{"compound": "Mg3Fe3(PO4)4", "space_group": "P1", "method": "r2SCAN meta-GGA", "largest atomic moment [μB]": 3.31, "magnetisation [T]": 0.00, "lead of parallel spins over the best other order [meV per magnetic atom]": -3}